## ordered Sc0.25Ga0.75N (P-43m), at the lattice parameters of ScAl3N4
DFT-HSE06 results
calculated E_g (direct): 4.190 eV

## Co3Ni (P-6m2)
DFT-PBEsol results
net magnetic moment μ: 1.4 μB/atom

## Li2MgS4Si (P1)
B3LYP results
remark: doubtful: it includes the strain energy of another functional's geometry
ΔE relative to the I-42m configuration: 99.07 meV atom⁻¹

## Au3Cu7 (C2/m), +1.2% uniaxial strain along [100]
MACE-MPA-0 (machine-learned potential) results
energy relative to the unstrained structure: 0.633 meV atom⁻¹
longitudinal stress in uniaxial tension (+) or compression (−): 1.195 GPa

## FeGaPt2 (I4/mmm)
OFR2 results
density of electronic states g(E) within roughly 0.2 eV on either side of the Fermi level: 0.417 states/eV per atom
mean magnitude of the group velocity on the Fermi surface: 5.222 10⁵ m/s
spin polarisation near the Fermi level: -43.09 %
largest single-site spin moment (m_max): 2.981 Bohr magnetons

## Ca2VO4 (I-42d), spins alternating (001) planes
PBEsol+U results
net magnetic moment μ: 0.0 μB/atom

## NpPt2 (Fd-3m)
HSE12s results
calculated electronic band gap: 0.0 eV

## C8H6S2 (P21/c), +0.75% uniaxial strain along [001]
PBEsol+D3(BJ) results
average electron effective mass: 2.93 m_e